First-principles data

compound  symmetry  system  method  remark  result
monoclinic (P21/c) Hf0.5Zr0.5O2 with La on 3.12% of the cation sites, Al on 3.12% of the cation sites and compensating vacancies on 1.56% of the O sites  -  stress-free, one quasi-random Hf15Zr15LaAlO63 cell  DFT-LDA  not checked against measurements  mean optical permittivity 5.08
wurtzite AlN with Sc on 8.33% of the cation sites  -  (0001) film at 0% biaxial strain, one quasi-random Al44Sc4N48 cell  r2SCAN meta-GGA  the same calculation in r2SCAN+rVV10 missed its lab check  optical permittivity perpendicular to c 4.38; optical permittivity along c 4.58
gas-phase dissociative electron attachment e⁻ + Ir(thd)(CO)2 → Ir(thd)(CO)⁻ + CO  -  thd: 2,2,6,6-tetramethyl-3,5-heptanedionato  B2GP-PLYP-D3(BJ)//ωB97X-D3(BJ)  not checked against measurements  thermochemical threshold energy at 0 K 1.39 eV
polar orthorhombic HfO₂  Pca2₁, #29  carbon interstitial, atoms exchanged with reservoirs of the pure elements  rev-vdW-DF2 with HSE06 band edges  a lower state may be missing; not checked against measurements  formation energy with Fermi level in mid gap 5.77 eV; most stable charge with Fermi level in mid gap 2 e
surface reaction Ru(CH₂CHCHCH₂)(ads) + O(ads) → Ru(CH₂CHCHCH)(ads) + OH(ads) on Ru(10-15)  -  -  harmonic transition-state theory on r2SCAN+rVV10//rev-vdW-DF2  the same calculation in rev-vdW-DF2 missed its lab check on barriers  log10 of the forward rate constant in s⁻¹ (200 °C, per site at unit coverages) -7.1; log10 of the forward rate constant in s⁻¹ (300 °C, per site at unit coverages) -3.5; log10 of the forward rate constant in s⁻¹ (400 °C, per site at unit coverages) -1.0; log10 of the backward rate constant in s⁻¹ (300 °C, per site at unit coverages) -2.9
gaseous WBr3⁺  -  triplet, cation of: tungsten tribromide  ωB97X-D3(BJ)  a ground state's spin is unsure  Hirshfeld charge on the W atom 0.59 e; least positive Hirshfeld charge on one Br atom 0.10 e; most positive Hirshfeld charge on one Br atom 0.16 e; Hirshfeld spin population on the W atom 1.81; lowest Hirshfeld spin population on one Br atom 0.02; highest Hirshfeld spin population on one Br atom 0.15
rearranged form of α-cristobalite SiO2(101) with NH2, after replacing 4.9 NH2 per nm² by Cl  -  reaction NH2(surface) + 1/2 Cl2(g) → Cl(surface) + 1/2 N2(g) + H2(g), 1.63 nm² cell  HSE06//r2SCAN+rVV10  not checked against measurements; the surface is metastable, as it has a lower form  mean reaction energy (from zero up to this coverage) -0.13 eV
gas-phase dissociative electron attachment e⁻ + AlEtCl → AlCl + C2H5⁻  -  -  ωB97M-V//ωB97X-D3(BJ)  not checked against measurements  thermochemical threshold energy at 0 K 1.33 eV
Si(100)-(2×1), with one OH and one H on each dimer, and every OH on the same side of the row  -  O atom (in ClMoO2; bonded to Mo; one of 2 alike) of the adsorbed product of the step O-H* + MoO2Cl2 → O-MoO2Cl* + HCl, coverage 0.85 per nm²  r2SCAN on r2SCAN+rVV10 geometries  the product may have lower forms; less sure, as electrons probably drifted into a level that the hole pulls down  Bader charge of O (with the core hole, counting its charge) -0.53 e; adsorbate's gain of Bader electrons with the core hole (which overstates the charge transfer) 0.49
Sn₄As₃  R-3m, #166  at the r2SCAN equilibrium geometry  r2SCAN + Boltzmann transport with a constant relaxation time  this method missed its lab check on Hall coefficients for a constant mean free path; without dispersion, so weakly bound layers or chains may lie too far apart; the mean Hall coefficient's sign depends on the scattering that is assumed  ordinary weak-field Hall coefficient at 295 K (negative if electron-like) (field along a) -1.92 ×10⁻¹⁰ m³/C; ordinary weak-field Hall coefficient at 295 K (negative if electron-like) (field along c) -3.35 ×10⁻¹⁰ m³/C; ordinary weak-field Hall coefficient at 295 K (negative if electron-like) (averaged over directions) -2.40 ×10⁻¹⁰ m³/C
N2O adsorbed on Rh(111)  -  -  rev-vdW-DF2  this method missed its lab check  adsorption energy (negative if bound) -0.60 eV; formation energy (against NH3(g), H2O(g) and H2(g)) 3.79 eV
Ga₂O₃ (amorphous)  -  Ga atom (bonded to 4 O at 1.82 to 1.94 Å), undefected host, quenched structure no. 2  r2SCAN with semicore states  such values missed their lab check; a learned potential made the glass  quadrupole coupling C_Q of ⁷¹Ga 24.6 MHz
the gas-phase ion-pair formation e⁻ + GaCl(NEtMe) → GaCl⁻ + NEtMe⁺ (rearranged) + e⁻  -  -  CCSD(T)//ωB97X-D3(BJ)  not checked against measurements  thermochemical threshold energy at 0 K 5.93 eV
alpha-Al₂O₃  R-3c, #167  cobalt interstitial, charge +3, atom: O with 1 Co at 1.88 Å and 4 Al at 1.90 to 2.15 Å, 1.9 Å from the defect  HSE06 ΔSCF on r2SCAN geometries  such values missed their lab check  core-level O 1s binding-energy shift (relative to the perfect crystal) 1.97 eV
SiHFCl + I⁺ + 2e⁻ channel in the electron ionization of gas-phase SiHFClI  -  -  r2SCAN-D4//ωB97X-D3(BJ)  not checked against measurements  thermochemical threshold energy at 0 K 13.54 eV
HF-covered MgO(100) (0.7 HF/nm², initially bare)  -  1.41 nm^2 surface supercell  r2SCAN+rVV10  -  mean Bader charge before the modification (surface O bonded to 1 H of the added atoms) -1.74 e; mean Bader charge after the modification (surface O bonded to 1 H of the added atoms) -1.60 e; mean length of the intact back bonds to Mg before the modification (surface O bonded to 1 H of the added atoms) 2.103 Å; mean length of the intact back bonds to Mg after the modification (surface O bonded to 1 H of the added atoms) 2.203 Å
gaseous Mo(NtBu)  -  name: (tert-butylimido)molybdenum  binary-encounter-Bethe (BEB) theory on Hartree-Fock orbitals with an ωB97M-V threshold  not checked against measurements; Hartree-Fock's electronic state may differ from DFT's; a ground state's spin is unsure  total electron-impact ionization cross section at 8 eV 0.965 Å²; total electron-impact ionization cross section at 10 eV 1.92 Å²; total electron-impact ionization cross section at 12 eV 2.79 Å²; total electron-impact ionization cross section at 15 eV 4.38 Å²; total electron-impact ionization cross section at 20 eV 7.85 Å²; total electron-impact ionization cross section at 30 eV 12.7 Å²
InGaZnO₄ (amorphous)  -  Zn atom (bonded to 4 O at 1.94 to 2.07 Å), undefected host, quenched structure no. 5  HSE06 on r2SCAN geometries  such values missed their lab check; a learned potential made the glass  quadrupole coupling C_Q of ⁶⁷Zn 19.5 MHz
gaseous Mo(CH3)Cl3  -  -  ωB97M-V//ωB97X-D3(BJ)  -  ground-state spin multiplicity 3
the gas-phase dissociative electron attachment e⁻ + Mn(allyl) → Mn + allyl⁻  -  -  ωB97M-V//ωB97X-D3(BJ)  not checked against measurements  thermochemical threshold energy at 0 K 0.38 eV
Si-terminated hexagonal MoSi₂(10-11) with adsorbed SiBrI₂  -  -  rev-vdW-DF2  the surface itself rearranges  shortest bond from adsorbate Si to surface Si 2.37 Å; shortest bond from adsorbate I to surface Si 2.88 Å; shortest bond from adsorbate I to surface Mo 2.91 Å; Br-Si bond length within the adsorbate 2.25 Å; longest Si-I bond length within the adsorbate 2.69 Å
Hdmap adsorbed on Al/Ni-terminated NiAl(110)  -  Hdmap: 1-dimethylamino-2-propanol  r2SCAN+rVV10//rev-vdW-DF2  the same calculation in rev-vdW-DF2 missed its lab check on binding energies  harmonic free energy of adsorption at 10 Pa (200 °C) 0.13 eV; harmonic free energy of adsorption at 10 Pa (300 °C) 0.40 eV; harmonic free energy of adsorption at 10 Pa (400 °C) 0.67 eV
polar Pca2₁ phase of ZrO₂ with 3.12 cat.% Gd and F on 1.56% of anion sites  -  no applied stress, one SQS realization with cell contents Zr₃₁GdO₆₃F  DFT (PBEsol)  not checked against measurements  Hill bulk modulus 205 GPa; Hill shear modulus 101 GPa
gas-phase dissociative ionization e⁻ + MoCp(CO)2 → MoCp(CO)⁺ + CO + 2 e⁻  -  -  PBE0-D3(BJ)//ωB97X-D3(BJ)  not checked against measurements  thermochemical threshold energy at 0 K 8.62 eV
CH3C(CH2)(CH3)N adsorbed on Mo/N-terminated β-Mo2N(001)  -  -  rev-vdW-DF2  -  net Bader charge on the adsorbate -1.22 e; work function change on adsorption (one adsorbate per 1.08 nm²) -0.30 eV; highest harmonic wavenumber of the adsorbate 3014 cm-1
gas-phase ion-pair formation e⁻ + BCl2(NEt2) → BCl(NEt2)⁺ + Cl⁻ + e⁻  -  -  PBE0-D3(BJ)//ωB97X-D3(BJ)  not checked against measurements  thermochemical threshold energy at 0 K 7.75 eV
the gas-phase dissociative ionization e⁻ + InCl2(OMe) → InCl(OMe)⁺ + Cl + 2 e⁻  -  -  PBE0-D3(BJ)//ωB97X-D3(BJ)  not checked against measurements  thermochemical threshold energy at 0 K 11.42 eV
SiCl2I2 adsorbed on Si/Ti-terminated C54-TiSi2(131) (axes a < b < c)  -  -  optB88-vdW//rev-vdW-DF2  the same calculation in rev-vdW-DF2 missed its lab check; an adsorbate has partly split; some starts fell apart, so it may be short-lived  adsorption energy (negative if bound) -2.64 eV; formation energy (against HCl(g), SiH4(g), HI(g) and H2(g)) -5.59 eV
intermediate minimum along the reaction coordinate for Ga–N scission by HBr in the water-solvated GaN model cluster Ga(OH)₂(H₂O)-NHGa(OH)₂(H₂O)  -  3 further explicit waters, etchant at 1 mol/L, its parts already together, a path on which the metal first binds the new group; at this point: with the bond whole and a new group other than water on the metal  ωB97M-V/SMD//B3LYP-D4  -  Ga-N Wiberg bond order (bond to the leaving group) 0.55; intrinsic atomic orbital charge on the central Ga 1.16 e; intrinsic atomic orbital charge on the leaving N -0.95 e; Ga-Br Wiberg bond order (new bond) 0.86
monolayer NbOI₂ in the NbOI₂-type structure  -  at +2% strain along the metal-oxygen chain axis with the other axis held, relaxed from a polar start  r2SCAN meta-GGA  the same calculation in r2SCAN+rVV10 missed its lab check  polar displacement of the metals along the metal-oxygen chain axis 0.202 Å
an extra Co atom in fluorosilicate glass (SiOF) with 7% F  -  Fermi level at mid-gap  PBEsol on r2SCAN geometries  not checked against measurements; the glass is a bond-switching model  most stable charge state 1 e
CH₂CHCH₂* on Mo(111)  -  -  optB88-vdW//rev-vdW-DF2  the same calculation in rev-vdW-DF2 missed its lab check  formation energy (against CH4(g) and H2(g)) 1.60 eV